Calculated properties

At the RPBE level, a single S adatom on bare θ-TaN(0001), ending in Ta (remark: the same calculation in r2SCAN+rVV10 missed its lab check on barriers) shows a hopping diffusion barrier in the easiest direction of 0.656 eV. At the r2SCAN+rVV10 level, an isolated Ru adatom on Rh(111) (remark: this method missed its lab check on barriers; functionals disagree on its spin; the slab's magnetism may be an artefact) shows a hopping diffusion barrier in the easiest direction of 0.140 eV.